First-principles data

Q: What does HSEsol give for zinc-blende gallium monoarsenide?
A: The calculated minimum direct band gap is 1.190 eV.
When it is measured, the band gap is 1.35 eV (ZnS type, 298 K).